At the HSE06 level, the Co interstitial (Coᵢ) in orthorhombic silicon carbodiimide nitride (Aea2, orthorhombic) shows a nearest-neighbor Co-N distance (charge state +2) of 2.07 Å, a nearest-neighbor Co-N distance (charge state +1) of 2.14 Å, a nearest-neighbor Co-N distance (charge state 0) of 1.85 Å, a nearest-neighbor Co-C distance (charge state -1) of 1.84 Å, a nearest-neighbor Co-C distance (charge state -2) of 1.87 Å and a nearest-neighbor Co-C distance (charge state -3) of 1.82 Å.